Calculated properties

binary-encounter-Bethe (BEB) theory on G0W0 levels//ωB97X-D3(BJ) gives gaseous POCl3 (name: phosphoryl chloride) (remark: not checked against measurements) an electron-impact ionization rate coefficient (Maxwellian electrons, kT = 2 eV) of 1.4e-16 m³/s, an electron-impact ionization rate coefficient (Maxwellian electrons, kT = 3 eV) of 1.7e-15 m³/s, an electron-impact ionization rate coefficient (Maxwellian electrons, kT = 5 eV) of 1.4e-14 m³/s and an electron-impact ionization rate coefficient (Maxwellian electrons, kT = 10 eV) of 8.4e-14 m³/s. binary-encounter-Bethe (BEB) theory on G0W0 levels//ωB97X-D3(BJ) predicts that gaseous CoCl2(NH3) (name: amminedichlorocobalt) (remark: not checked against measurements) has an electron-impact ionization rate coefficient (Maxwellian electrons, kT = 2 eV) of 3.2e-16 m³/s, an electron-impact ionization rate coefficient (Maxwellian electrons, kT = 3 eV) of 2.7e-15 m³/s, an electron-impact ionization rate coefficient (Maxwellian electrons, kT = 5 eV) of 1.8e-14 m³/s and an electron-impact ionization rate coefficient (Maxwellian electrons, kT = 10 eV) of 9e-14 m³/s. binary-encounter-Bethe (BEB) theory on G0W0 levels//ωB97X-D3(BJ) gives gaseous AsMe2Ph (name: dimethyl(phenyl)arsine) (remark: not checked against measurements) an electron-impact ionization rate coefficient (Maxwellian electrons, kT = 2 eV) of 9.8e-16 m³/s, an electron-impact ionization rate coefficient (Maxwellian electrons, kT = 3 eV) of 6.8e-15 m³/s, an electron-impact ionization rate coefficient (Maxwellian electrons, kT = 5 eV) of 4e-14 m³/s and an electron-impact ionization rate coefficient (Maxwellian electrons, kT = 10 eV) of 1.9e-13 m³/s. binary-encounter-Bethe (BEB) theory on G0W0 levels//ωB97X-D3(BJ) predicts that gaseous CF2ClI (name: chlorodifluoroiodomethane) (remark: not checked against measurements) has an electron-impact ionization rate coefficient (Maxwellian electrons, kT = 2 eV) of 2.8e-16 m³/s, an electron-impact ionization rate coefficient (Maxwellian electrons, kT = 3 eV) of 2.4e-15 m³/s, an electron-impact ionization rate coefficient (Maxwellian electrons, kT = 5 eV) of 1.6e-14 m³/s and an electron-impact ionization rate coefficient (Maxwellian electrons, kT = 10 eV) of 8.1e-14 m³/s. binary-encounter-Bethe (BEB) theory on G0W0 levels//ωB97X-D3(BJ) predicts that gaseous SeCl(SMe) (name: chloro(methanethiolato)selenium) (remark: not checked against measurements) has an electron-impact ionization rate coefficient (Maxwellian electrons, kT = 2 eV) of 5.7e-16 m³/s, an electron-impact ionization rate coefficient (Maxwellian electrons, kT = 3 eV) of 4.2e-15 m³/s, an electron-impact ionization rate coefficient (Maxwellian electrons, kT = 5 eV) of 2.5e-14 m³/s and an electron-impact ionization rate coefficient (Maxwellian electrons, kT = 10 eV) of 1.2e-13 m³/s. binary-encounter-Bethe (BEB) theory on G0W0 levels//ωB97X-D3(BJ) predicts that gaseous RhCp(CO)(SMe2) (name: carbonyl(cyclopentadienyl)(dimethyl sulfide)rhodium) (remark: not checked against measurements) has an electron-impact ionization rate coefficient (Maxwellian electrons, kT = 2 eV) of 2.3e-15 m³/s, an electron-impact ionization rate coefficient (Maxwellian electrons, kT = 3 eV) of 1.2e-14 m³/s, an electron-impact ionization rate coefficient (Maxwellian electrons, kT = 5 eV) of 6e-14 m³/s and an electron-impact ionization rate coefficient (Maxwellian electrons, kT = 10 eV) of 2.6e-13 m³/s. binary-encounter-Bethe (BEB) theory on G0W0 levels//ωB97X-D3(BJ) gives gaseous CF2ClCF2Cl (name: 1,2-dichlorotetrafluoroethane) (remark: not checked against measurements) an electron-impact ionization rate coefficient (Maxwellian electrons, kT = 2 eV) of 8.6e-17 m³/s, an electron-impact ionization rate coefficient (Maxwellian electrons, kT = 3 eV) of 1.1e-15 m³/s, an electron-impact ionization rate coefficient (Maxwellian electrons, kT = 5 eV) of 1e-14 m³/s and an electron-impact ionization rate coefficient (Maxwellian electrons, kT = 10 eV) of 6.8e-14 m³/s. binary-encounter-Bethe (BEB) theory on G0W0 levels//ωB97X-D3(BJ) predicts that gaseous Au(OH) (name: hydroxogold) (remark: not checked against measurements) has an electron-impact ionization rate coefficient (Maxwellian electrons, kT = 2 eV) of 2.7e-16 m³/s, an electron-impact ionization rate coefficient (Maxwellian electrons, kT = 3 eV) of 2.2e-15 m³/s, an electron-impact ionization rate coefficient (Maxwellian electrons, kT = 5 eV) of 1.3e-14 m³/s and an electron-impact ionization rate coefficient (Maxwellian electrons, kT = 10 eV) of 6.6e-14 m³/s. binary-encounter-Bethe (BEB) theory on G0W0 levels//ωB97X-D3(BJ) gives gaseous La(tBu)Cl2 (name: (tert-butyl)dichlorolanthanum) (remark: not checked against measurements) an electron-impact ionization rate coefficient (Maxwellian electrons, kT = 2 eV) of 9.9e-16 m³/s, an electron-impact ionization rate coefficient (Maxwellian electrons, kT = 3 eV) of 6.9e-15 m³/s, an electron-impact ionization rate coefficient (Maxwellian electrons, kT = 5 eV) of 4e-14 m³/s and an electron-impact ionization rate coefficient (Maxwellian electrons, kT = 10 eV) of 1.9e-13 m³/s. binary-encounter-Bethe (BEB) theory on G0W0 levels//ωB97X-D3(BJ) gives gaseous B(O)Me (name: methyloxoboron) (remark: not checked against measurements) an electron-impact ionization rate coefficient (Maxwellian electrons, kT = 2 eV) of 4.3e-17 m³/s, an electron-impact ionization rate coefficient (Maxwellian electrons, kT = 3 eV) of 5.7e-16 m³/s, an electron-impact ionization rate coefficient (Maxwellian electrons, kT = 5 eV) of 5.2e-15 m³/s and an electron-impact ionization rate coefficient (Maxwellian electrons, kT = 10 eV) of 3.4e-14 m³/s. binary-encounter-Bethe (BEB) theory on G0W0 levels//ωB97X-D3(BJ) predicts that gaseous AlCl3(NMe3) (name: trichloro(trimethylamine)aluminium) (remark: not checked against measurements) has an electron-impact ionization rate coefficient (Maxwellian electrons, kT = 2 eV) of 4.1e-16 m³/s, an electron-impact ionization rate coefficient (Maxwellian electrons, kT = 3 eV) of 4e-15 m³/s, an electron-impact ionization rate coefficient (Maxwellian electrons, kT = 5 eV) of 2.9e-14 m³/s and an electron-impact ionization rate coefficient (Maxwellian electrons, kT = 10 eV) of 1.6e-13 m³/s. binary-encounter-Bethe (BEB) theory on G0W0 levels//ωB97X-D3(BJ) gives gaseous HOF (name: hypofluorous acid) (remark: not checked against measurements) an electron-impact ionization rate coefficient (Maxwellian electrons, kT = 2 eV) of 1.4e-17 m³/s, an electron-impact ionization rate coefficient (Maxwellian electrons, kT = 3 eV) of 1.9e-16 m³/s, an electron-impact ionization rate coefficient (Maxwellian electrons, kT = 5 eV) of 1.9e-15 m³/s and an electron-impact ionization rate coefficient (Maxwellian electrons, kT = 10 eV) of 1.4e-14 m³/s. binary-encounter-Bethe (BEB) theory on G0W0 levels//ωB97X-D3(BJ) gives gaseous ZrCpF (name: (cyclopentadienyl)fluorozirconium) (remark: not checked against measurements) an electron-impact ionization rate coefficient (Maxwellian electrons, kT = 2 eV) of 1.9e-15 m³/s, an electron-impact ionization rate coefficient (Maxwellian electrons, kT = 3 eV) of 8.8e-15 m³/s, an electron-impact ionization rate coefficient (Maxwellian electrons, kT = 5 eV) of 3.8e-14 m³/s and an electron-impact ionization rate coefficient (Maxwellian electrons, kT = 10 eV) of 1.5e-13 m³/s. binary-encounter-Bethe (BEB) theory on G0W0 levels//ωB97X-D3(BJ) gives gaseous WCl2Br2 (name: dibromodichlorotungsten) (remark: not checked against measurements) an electron-impact ionization rate coefficient (Maxwellian electrons, kT = 2 eV) of 6.7e-16 m³/s, an electron-impact ionization rate coefficient (Maxwellian electrons, kT = 3 eV) of 5.2e-15 m³/s, an electron-impact ionization rate coefficient (Maxwellian electrons, kT = 5 eV) of 3.2e-14 m³/s and an electron-impact ionization rate coefficient (Maxwellian electrons, kT = 10 eV) of 1.6e-13 m³/s. binary-encounter-Bethe (BEB) theory on G0W0 levels//ωB97X-D3(BJ) gives gaseous CoCl2(AsH3) (name: (arsine)dichlorocobalt) (remark: not checked against measurements) an electron-impact ionization rate coefficient (Maxwellian electrons, kT = 2 eV) of 3.4e-16 m³/s, an electron-impact ionization rate coefficient (Maxwellian electrons, kT = 3 eV) of 3e-15 m³/s, an electron-impact ionization rate coefficient (Maxwellian electrons, kT = 5 eV) of 2e-14 m³/s and an electron-impact ionization rate coefficient (Maxwellian electrons, kT = 10 eV) of 1e-13 m³/s. binary-encounter-Bethe (BEB) theory on Hartree-Fock orbitals with an ωB97M-V threshold predicts that gaseous S(OtBu)2 (name: bis(tert-butoxo)sulfur) (remark: not checked against measurements) has an electron-impact ionization rate coefficient (Maxwellian electrons, kT = 2 eV) of 6e-16 m³/s, an electron-impact ionization rate coefficient (Maxwellian electrons, kT = 3 eV) of 4.4e-15 m³/s, an electron-impact ionization rate coefficient (Maxwellian electrons, kT = 5 eV) of 2.9e-14 m³/s and an electron-impact ionization rate coefficient (Maxwellian electrons, kT = 10 eV) of 1.7e-13 m³/s. binary-encounter-Bethe (BEB) theory on Hartree-Fock orbitals with an ωB97M-V threshold gives gaseous Ta(CH2SiMe3)Cl4 (name: tetrachloro(trimethylsilylmethyl)tantalum) (remark: not checked against measurements) an electron-impact ionization rate coefficient (Maxwellian electrons, kT = 2 eV) of 3.9e-16 m³/s, an electron-impact ionization rate coefficient (Maxwellian electrons, kT = 3 eV) of 4.2e-15 m³/s, an electron-impact ionization rate coefficient (Maxwellian electrons, kT = 5 eV) of 3.3e-14 m³/s and an electron-impact ionization rate coefficient (Maxwellian electrons, kT = 10 eV) of 1.9e-13 m³/s. binary-encounter-Bethe (BEB) theory on G0W0 levels//ωB97X-D3(BJ) gives gaseous Te(OEt)2 (name: diethoxotellurium) (remark: not checked against measurements) an electron-impact ionization rate coefficient (Maxwellian electrons, kT = 2 eV) of 8.1e-16 m³/s, an electron-impact ionization rate coefficient (Maxwellian electrons, kT = 3 eV) of 5.3e-15 m³/s, an electron-impact ionization rate coefficient (Maxwellian electrons, kT = 5 eV) of 3.1e-14 m³/s and an electron-impact ionization rate coefficient (Maxwellian electrons, kT = 10 eV) of 1.5e-13 m³/s. binary-encounter-Bethe (BEB) theory on G0W0 levels//ωB97X-D3(BJ) predicts that gaseous Se(OH)(OEt) (name: ethoxo(hydroxo)selenium) (remark: not checked against measurements) has an electron-impact ionization rate coefficient (Maxwellian electrons, kT = 2 eV) of 4e-16 m³/s, an electron-impact ionization rate coefficient (Maxwellian electrons, kT = 3 eV) of 2.9e-15 m³/s, an electron-impact ionization rate coefficient (Maxwellian electrons, kT = 5 eV) of 1.8e-14 m³/s and an electron-impact ionization rate coefficient (Maxwellian electrons, kT = 10 eV) of 9.3e-14 m³/s. binary-encounter-Bethe (BEB) theory on G0W0 levels//ωB97X-D3(BJ) predicts that gaseous ZrH3(SH) (name: trihydrido(sulfanyl)zirconium) (remark: not checked against measurements) has an electron-impact ionization rate coefficient (Maxwellian electrons, kT = 2 eV) of 3.8e-16 m³/s, an electron-impact ionization rate coefficient (Maxwellian electrons, kT = 3 eV) of 3.1e-15 m³/s, an electron-impact ionization rate coefficient (Maxwellian electrons, kT = 5 eV) of 1.9e-14 m³/s and an electron-impact ionization rate coefficient (Maxwellian electrons, kT = 10 eV) of 9e-14 m³/s. binary-encounter-Bethe (BEB) theory on G0W0 levels//ωB97X-D3(BJ) predicts that gaseous Ru(EtCp) (name: (ethylcyclopentadienyl)ruthenium) (remark: not checked against measurements) has an electron-impact ionization rate coefficient (Maxwellian electrons, kT = 2 eV) of 3.3e-15 m³/s, an electron-impact ionization rate coefficient (Maxwellian electrons, kT = 3 eV) of 1.5e-14 m³/s, an electron-impact ionization rate coefficient (Maxwellian electrons, kT = 5 eV) of 6.2e-14 m³/s and an electron-impact ionization rate coefficient (Maxwellian electrons, kT = 10 eV) of 2.4e-13 m³/s. binary-encounter-Bethe (BEB) theory on G0W0 levels//ωB97X-D3(BJ) predicts that gaseous ZnMe(tBu) (name: (tert-butyl)(methyl)zinc) (remark: not checked against measurements) has an electron-impact ionization rate coefficient (Maxwellian electrons, kT = 2 eV) of 5.1e-16 m³/s, an electron-impact ionization rate coefficient (Maxwellian electrons, kT = 3 eV) of 3.9e-15 m³/s, an electron-impact ionization rate coefficient (Maxwellian electrons, kT = 5 eV) of 2.5e-14 m³/s and an electron-impact ionization rate coefficient (Maxwellian electrons, kT = 10 eV) of 1.3e-13 m³/s. binary-encounter-Bethe (BEB) theory on G0W0 levels//ωB97X-D3(BJ) gives gaseous pyridazine (remark: not checked against measurements) an electron-impact ionization rate coefficient (Maxwellian electrons, kT = 2 eV) of 2.9e-16 m³/s, an electron-impact ionization rate coefficient (Maxwellian electrons, kT = 3 eV) of 2.3e-15 m³/s, an electron-impact ionization rate coefficient (Maxwellian electrons, kT = 5 eV) of 1.5e-14 m³/s and an electron-impact ionization rate coefficient (Maxwellian electrons, kT = 10 eV) of 8.1e-14 m³/s. binary-encounter-Bethe (BEB) theory on G0W0 levels//ωB97X-D3(BJ) predicts that gaseous AlMe2(OCH2CF3) (name: dimethyl(2,2,2-trifluoroethoxo)aluminium) (remark: not checked against measurements) has an electron-impact ionization rate coefficient (Maxwellian electrons, kT = 2 eV) of 2.3e-16 m³/s, an electron-impact ionization rate coefficient (Maxwellian electrons, kT = 3 eV) of 2.3e-15 m³/s, an electron-impact ionization rate coefficient (Maxwellian electrons, kT = 5 eV) of 1.8e-14 m³/s and an electron-impact ionization rate coefficient (Maxwellian electrons, kT = 10 eV) of 1.1e-13 m³/s. binary-encounter-Bethe (BEB) theory on G0W0 levels//ωB97X-D3(BJ) gives gaseous Nb(NtBu)Cl (name: (tert-butylimido)chloroniobium) (remark: not checked against measurements) an electron-impact ionization rate coefficient (Maxwellian electrons, kT = 2 eV) of 1.2e-15 m³/s, an electron-impact ionization rate coefficient (Maxwellian electrons, kT = 3 eV) of 7.5e-15 m³/s, an electron-impact ionization rate coefficient (Maxwellian electrons, kT = 5 eV) of 4e-14 m³/s and an electron-impact ionization rate coefficient (Maxwellian electrons, kT = 10 eV) of 1.8e-13 m³/s. binary-encounter-Bethe (BEB) theory on Hartree-Fock orbitals with an ωB97M-V threshold predicts that gaseous ScEt3 (name: triethylscandium) (remark: not checked against measurements) has an electron-impact ionization rate coefficient (Maxwellian electrons, kT = 2 eV) of 1.1e-15 m³/s, an electron-impact ionization rate coefficient (Maxwellian electrons, kT = 3 eV) of 6.8e-15 m³/s, an electron-impact ionization rate coefficient (Maxwellian electrons, kT = 5 eV) of 3.6e-14 m³/s and an electron-impact ionization rate coefficient (Maxwellian electrons, kT = 10 eV) of 1.6e-13 m³/s. binary-encounter-Bethe (BEB) theory on G0W0 levels//ωB97X-D3(BJ) predicts that gaseous SiEtCl2 (name: dichloro(ethyl)silicon) (remark: not checked against measurements) has an electron-impact ionization rate coefficient (Maxwellian electrons, kT = 2 eV) of 3.8e-16 m³/s, an electron-impact ionization rate coefficient (Maxwellian electrons, kT = 3 eV) of 3.2e-15 m³/s, an electron-impact ionization rate coefficient (Maxwellian electrons, kT = 5 eV) of 2.2e-14 m³/s and an electron-impact ionization rate coefficient (Maxwellian electrons, kT = 10 eV) of 1.1e-13 m³/s. binary-encounter-Bethe (BEB) theory on G0W0 levels//ωB97X-D3(BJ) gives gaseous Y(OEt)3 (name: triethoxoyttrium) (remark: not checked against measurements) an electron-impact ionization rate coefficient (Maxwellian electrons, kT = 2 eV) of 7.2e-16 m³/s, an electron-impact ionization rate coefficient (Maxwellian electrons, kT = 3 eV) of 5.7e-15 m³/s, an electron-impact ionization rate coefficient (Maxwellian electrons, kT = 5 eV) of 3.7e-14 m³/s and an electron-impact ionization rate coefficient (Maxwellian electrons, kT = 10 eV) of 1.9e-13 m³/s. binary-encounter-Bethe (BEB) theory on G0W0 levels//ωB97X-D3(BJ) predicts that gaseous Hf(MeCp)2Me (name: methylbis(methylcyclopentadienyl)hafnium) (remark: not checked against measurements) has an electron-impact ionization rate coefficient (Maxwellian electrons, kT = 2 eV) of 3.3e-15 m³/s, an electron-impact ionization rate coefficient (Maxwellian electrons, kT = 3 eV) of 1.6e-14 m³/s, an electron-impact ionization rate coefficient (Maxwellian electrons, kT = 5 eV) of 7.5e-14 m³/s and an electron-impact ionization rate coefficient (Maxwellian electrons, kT = 10 eV) of 3.2e-13 m³/s. binary-encounter-Bethe (BEB) theory on G0W0 levels//ωB97X-D3(BJ) gives gaseous AsMe2(NiPr2) (name: (diisopropylamino)dimethylarsine) (remark: not checked against measurements) an electron-impact ionization rate coefficient (Maxwellian electrons, kT = 2 eV) of 1.1e-15 m³/s, an electron-impact ionization rate coefficient (Maxwellian electrons, kT = 3 eV) of 7.5e-15 m³/s, an electron-impact ionization rate coefficient (Maxwellian electrons, kT = 5 eV) of 4.5e-14 m³/s and an electron-impact ionization rate coefficient (Maxwellian electrons, kT = 10 eV) of 2.3e-13 m³/s. binary-encounter-Bethe (BEB) theory on G0W0 levels//ωB97X-D3(BJ) gives gaseous GaMe2(iBu) (name: isobutyldimethylgallium) (remark: not checked against measurements) an electron-impact ionization rate coefficient (Maxwellian electrons, kT = 2 eV) of 5e-16 m³/s, an electron-impact ionization rate coefficient (Maxwellian electrons, kT = 3 eV) of 4.2e-15 m³/s, an electron-impact ionization rate coefficient (Maxwellian electrons, kT = 5 eV) of 2.9e-14 m³/s and an electron-impact ionization rate coefficient (Maxwellian electrons, kT = 10 eV) of 1.5e-13 m³/s. binary-encounter-Bethe (BEB) theory on G0W0 levels//ωB97X-D3(BJ) gives gaseous WHCl (name: chlorohydridotungsten) (remark: not checked against measurements) an electron-impact ionization rate coefficient (Maxwellian electrons, kT = 2 eV) of 6.1e-16 m³/s, an electron-impact ionization rate coefficient (Maxwellian electrons, kT = 3 eV) of 4e-15 m³/s, an electron-impact ionization rate coefficient (Maxwellian electrons, kT = 5 eV) of 2.1e-14 m³/s and an electron-impact ionization rate coefficient (Maxwellian electrons, kT = 10 eV) of 9.2e-14 m³/s.